Computed values

Within harmonic transition-state theory on r2SCAN+rVV10//rev-vdW-DF2, the reaction Rh(CH2CHCHCH2)(Cp)* + O* → Rh(CH2CHCHCH2)* + cyclo[CH(O)CHCHCHCH]* on Rh(111) (remark: the same calculation in rev-vdW-DF2 missed its lab check on barriers; an adsorbate's ring lies on the surface, and has nearly left its metal; a lower path, on which other bonds change too, may exist; only an estimate, as no saddle converged; the slab's lower magnetic state isn't used) is found to have a base-10 logarithm of the per-site forward rate constant in s⁻¹ at 200 °C and unit coverages of -4.6, a base-10 logarithm of the per-site forward rate constant in s⁻¹ at 300 °C and unit coverages of -1.6 and a base-10 logarithm of the per-site forward rate constant in s⁻¹ at 400 °C and unit coverages of 0.5.
Within harmonic transition-state theory on optB88-vdW//rev-vdW-DF2, PCH₃* dissociating to CH₃* + P* on Al/Cu-terminated θ-CuAl₂(101) (remark: the same calculation in rev-vdW-DF2 missed its lab check on barriers) is found to have a log10(kf/s⁻¹) at 200 °C of 0.9, a log10(kf/s⁻¹) at 300 °C of 2.9, a log10(kf/s⁻¹) at 400 °C of 4.4 and a lg(k_rev/s⁻¹) at 300 °C, site-normalised, unit coverages of 1.1.
the reaction CH₃CH₂I* → CH₂CH₂I* + H* on Ru(0001) precovered with 1.3 DMBD per nm² (1.59 nm² cell, dmbd: 2,3-dimethylbutadiene) was studied in harmonic transition-state theory on r2SCAN+rVV10//rev-vdW-DF2 (remark: the same calculation in rev-vdW-DF2 missed its lab check on clean surfaces' barriers; may be too fast, as any rise to the separated fragments isn't counted; a reactant or product has no intact minimum; further bonds break past the saddle), where its log10(kf/s⁻¹) at 200 °C equals 11.9, its log10(kf/s⁻¹) at 300 °C equals 12.1 and its log10(kf/s⁻¹) at 400 °C equals 12.2.
the reaction Co(iPr-dad)2* → Co(CH3CH(CH3)NCHCNCH(CH3)CH3)(iPr-dad)* + H* on Si-terminated CoSi2(111) precovered with 4.0 I per nm² (1.49 nm² cell, iPr-dad: 1,4-diisopropyl-1,4-diazabutadiene) was studied in harmonic transition-state theory on optB88-vdW//rev-vdW-DF2 (remark: the same calculation in rev-vdW-DF2 missed its lab check on clean surfaces' barriers; may be too fast, as any rise to the separated fragments isn't counted), where its log10(kf/s⁻¹) at 200 °C equals 1.8, its log10(kf/s⁻¹) at 300 °C equals 3.7, its log10(kf/s⁻¹) at 400 °C equals 5.1 and its log10 γ (reaction probability per gas-phase collision with the surface, no blocking by the layer, 300 °C) equals -3.8.
Within harmonic transition-state theory on RPBE//rev-vdW-DF2, Hf(CH₃)₂* → Hf(CH₃)* + CH₃* on the Si-terminated HfSi(210) surface (b < c < a) is found to have a log10(kf/s⁻¹) at 200 °C of -3.1, a log10(kf/s⁻¹) at 300 °C of -0.3, a log10(kf/s⁻¹) at 400 °C of 1.6 and a lg(k_rev/s⁻¹) at 300 °C, site-normalised, unit coverages of 10.8.
Within harmonic transition-state theory on r2SCAN+rVV10//rev-vdW-DF2, the reaction Al(CH3CH(CH2)CH3)3Cl* + NiCl* → Al(CH3CH(CH2)CH3)2Cl* + Ni(CH3CH(CH2)CH3)Cl* on Al-terminated NiAl(100) (remark: the same calculation in rev-vdW-DF2 missed its lab check on barriers) is found to have a base-10 logarithm of the per-site forward rate constant in s⁻¹ at 200 °C and unit coverages of 5.6, a base-10 logarithm of the per-site forward rate constant in s⁻¹ at 300 °C and unit coverages of 6.9, a base-10 logarithm of the per-site forward rate constant in s⁻¹ at 400 °C and unit coverages of 7.8 and a lg(k_rev/s⁻¹) at 300 °C, site-normalised, unit coverages of -2.2.
the reaction Ir(CH2CHCHCH2)(Cp)* → Ir(CH2CHCHCH2)* + (Cp)* on Ir(111) precovered with 1.9 (Cp) per nm² (1.61 nm² surface supercell) was studied in harmonic transition-state theory on RPBE//rev-vdW-DF2 (remark: the layer has a lower arrangement that the search missed; DFT didn't follow the whole path; may be too fast, as any rise to the separated fragments isn't counted; the reactant is unbound in this method, so this means little), where its log10(kf/s⁻¹) at 200 °C equals -4.2, its log10(kf/s⁻¹) at 300 °C equals -1.1 and its log10(kf/s⁻¹) at 400 °C equals 1.0.
Within harmonic transition-state theory on RPBE//rev-vdW-DF2, the reaction MoH2Cp2* → MoH2(Cp)* + (Cp)* on Mo(111) (remark: an adsorbate's ring lies on the surface, and has nearly left its metal; the barrier may be far too high, as the path may not begin at the reactant's lowest pose; it probably has a faster way to split; no saddle, as the path falls straight to the products) is found to have a log10(kf/s⁻¹) at 200 °C of 1.4, a log10(kf/s⁻¹) at 300 °C of 3.6 and a log10(kf/s⁻¹) at 400 °C of 5.1.
Within harmonic transition-state theory on r2SCAN+rVV10//rev-vdW-DF2, the elementary step SiH₂F* + * → SiHF* + H* on Pt(111) (remark: the same calculation in rev-vdW-DF2 missed its lab check on barriers; the saddle is mainly another motion than the bond's breaking) is found to have a log10(kf/s⁻¹) at 200 °C of 12.1, a log10(kf/s⁻¹) at 300 °C of 12.1, a log10(kf/s⁻¹) at 400 °C of 12.1 and a lg(k_rev/s⁻¹) at 300 °C, site-normalised, unit coverages of 0.7.
Within harmonic transition-state theory on rev-vdW-DF2, IrF₆* dissociation to IrF₅* and F* on the Al/Ir-terminated IrAl(110) surface with 15.6 preadsorbed Ir atoms per nm² (1.02 nm² surface supercell) (remark: this method missed its lab check on clean surfaces' barriers; DFT didn't follow the whole path; may be too fast, as any rise to the separated fragments isn't counted) is found to have a log10(kf/s⁻¹) at 200 °C of 7.5, a log10(kf/s⁻¹) at 300 °C of 8.4, a log10(kf/s⁻¹) at 400 °C of 9.0 and a log10 of the reactive uptake coefficient per gas-surface collision at T = 300 °C of 0.0.
Within harmonic transition-state theory on rev-vdW-DF2, the splitting of surface-bound SiHCl₃ into adsorbed SiCl₃ and one hydrogen adatom on the silicon-terminated (110) face of Mo₃Si precovered with 7.4 bromine atoms per square nanometer (1.35 nm² surface supercell) (remark: this method missed its lab check on clean surfaces' barriers; the layer rearranges into a higher form than its reference, and a lower one may exist; DFT didn't follow the whole path; may be too fast, as any rise to the separated fragments isn't counted) is found to have a log10(kf/s⁻¹) at 200 °C of -2.2, a log10(kf/s⁻¹) at 300 °C of 0.2, a log10(kf/s⁻¹) at 400 °C of 1.9 and a log10 γ (reaction probability per gas-phase collision with the surface, no blocking by the layer, 300 °C) of -13.4.
Within harmonic transition-state theory on RPBE//rev-vdW-DF2, the SiH₂Cl₂* → SiH₂Cl* + Cl* step on a CoSi(100) slab with Co/Si termination and 2.6 acac per nm² already adsorbed (1.56 nm² cell, acac: acetylacetonate) (remark: it may split as it lands; the barrier may be too low, as DFT didn't follow the whole path; the reactant is unbound in this method, so this means little) is found to have a log10(kf/s⁻¹) at 200 °C of -4.2, a log10(kf/s⁻¹) at 300 °C of -1.5 and a log10(kf/s⁻¹) at 400 °C of 0.4.
the surface reaction MoBr₄(a) → MoBr₃(a) + Br(a) on the Si termination of tetragonal MoSi₂(112) in the presence of 6.5 preadsorbed Br atoms per nm² (1.24 nm² surface supercell) was studied in harmonic transition-state theory on rev-vdW-DF2 (remark: this method missed its lab check on clean surfaces' barriers; the surface itself rearranges; the layer has a lower arrangement that the search missed; the saddle has no imaginary mode on a rigid slab; the layer rearranges into a higher form than its reference, and a lower one may exist; getting through the layer probably has a higher barrier; may be too fast, as any rise to the separated fragments isn't counted), where its log10(kf/s⁻¹) at 200 °C equals -5.2, its log10(kf/s⁻¹) at 300 °C equals -2.5 and its log10(kf/s⁻¹) at 400 °C equals -0.6.
Ta(CH₃O)₅(NH)* → Ta(CH₃OH)(CH₃O)₄N* on the N-terminated ε-TaN(101̄1) surface was studied in harmonic transition-state theory on RPBE//rev-vdW-DF2, where its log10(kf/s⁻¹) at 200 °C equals 2.5, its log10(kf/s⁻¹) at 300 °C equals 4.4, its log10(kf/s⁻¹) at 400 °C equals 5.7 and its common logarithm of the rate constant of the back reaction in s⁻¹ at 300 °C equals 10.5.
Within harmonic transition-state theory on rev-vdW-DF2, the elementary step Al(CH₃)₃Cl* → Al(CH₃)₂Cl* + CH₃* over Al/Cu-terminated η2-CuAl(001) with lattice axes ordered b < c < a (remark: this method missed its lab check on barriers; further bonds break past the saddle) is found to have a log10(kf/s⁻¹) at 200 °C of 10.7, a log10(kf/s⁻¹) at 300 °C of 10.8, a log10(kf/s⁻¹) at 400 °C of 11.0 and a lg(k_rev/s⁻¹) at 300 °C, site-normalised, unit coverages of 4.6.
Within harmonic transition-state theory on r2SCAN+rVV10//rev-vdW-DF2, the reaction CHC(O)CHCC* → CHCCHCC* + O* on Al/Ru-terminated RuAl(110) (remark: the same calculation in rev-vdW-DF2 missed its lab check on barriers; the slab's lower magnetic state isn't used) is found to have a log10(kf/s⁻¹) at 200 °C of 5.2, a log10(kf/s⁻¹) at 300 °C of 6.6, a log10(kf/s⁻¹) at 400 °C of 7.7 and a lg(k_rev/s⁻¹) at 300 °C, site-normalised, unit coverages of -3.0.